Calculated properties

## antiperovskite La<sub>3</sub>AlN (Pm-3m, cubic)
MACE-MPA-0 (machine-learned potential) results
lowest zone-centre optic mode frequency (negative when imaginary): 44.31 1/cm